First-principles data

1. CoICl in I212121: a study of an altermagnet's splitting in HSE06 (with r2SCAN+U+rVV10's k-mesh correction) HSE06 mean altermagnetic band splitting 0.077 eV
2. orthorhombic WScO4 in Pnc2, orthorhombic: a study of an altermagnet's splitting in HSE06 (with r2SCAN+U's k-mesh correction) (remark: from a coarse k-mesh) HSE06 mean altermagnetic band splitting 0.061 eV
3. orthorhombic TiCrF7 in Imma, orthorhombic: a study of an altermagnet's splitting in HSE06 (with r2SCAN+U's k-mesh correction) (remark: from a coarse k-mesh) HSE06 mean altermagnetic band splitting 0.010 eV
4. orthorhombic CuF2 (copper difluoride) in Pbca, orthorhombic: a study of an altermagnet's splitting in HSE06 (with r2SCAN's k-mesh correction) HSE06 mean altermagnetic band splitting 0.056 eV
5. CaVF5 in C2/c: a study of an altermagnet's splitting in HSE06 (with r2SCAN+U's k-mesh correction) HSE06 mean altermagnetic band splitting 0.009 eV
6. orthorhombic MoLaO3 in Pnma, orthorhombic: a study of an altermagnet's splitting in HSE06 (with r2SCAN+U's k-mesh correction) HSE06 mean altermagnetic band splitting 0.010 eV
7. MgV4S5 in P-1: a test of r2SCAN+rVV10's magnetic order (no splitting calculated) HSE06 mean altermagnetic band splitting 0.000 eV
8. orthorhombic Mn2NaHO2 in Imm2, orthorhombic: a test of r2SCAN's magnetic order (no splitting calculated) HSE06 mean altermagnetic band splitting 0.000 eV
9. MnInO3 in Pnma: a test of r2SCAN+rVV10's magnetic order (no splitting calculated) HSE06 mean altermagnetic band splitting 0.000 eV
10. monoclinic Ni2La2O5 in C2/c, monoclinic: a study of an altermagnet's splitting in HSE06 (with r2SCAN+U's k-mesh correction) HSE06 mean altermagnetic band splitting 0.028 eV
11. tetragonal PtNi2Mg4O8 in I4/mmm, tetragonal: a study of an altermagnet's splitting in HSE06 (with r2SCAN's k-mesh correction) (remark: from a coarse k-mesh) HSE06 mean altermagnetic band splitting 0.083 eV
12. orthorhombic PtNi2O4 in Cmmm, orthorhombic: a study of an altermagnet's splitting in HSE06 (with r2SCAN+U's k-mesh correction) (remark: from a coarse k-mesh) HSE06 mean altermagnetic band splitting 0.088 eV
13. orthorhombic NaMnCl3 (sodium manganese trichloride) in Pnma, orthorhombic: a study of an altermagnet's splitting in HSE06 (with r2SCAN+U's k-mesh correction) (remark: from a coarse k-mesh) HSE06 mean altermagnetic band splitting 0.011 eV
14. orthorhombic Mn2ZnCu2Se4 in Fmm2, orthorhombic: a study of an altermagnet's splitting in HSE06 (with r2SCAN's k-mesh correction) (remark: from a coarse k-mesh) HSE06 mean altermagnetic band splitting 0.041 eV
15. trigonal Mn2OCl2 in P-3m1, trigonal: a test of r2SCAN's magnetic order (no splitting calculated) HSE06 mean altermagnetic band splitting 0.000 eV
16. tetragonal RuGaO4 in I4_1md, tetragonal: a study of an altermagnet's splitting in HSE06 (with r2SCAN+rVV10's k-mesh correction) HSE06 mean altermagnetic band splitting 0.117 eV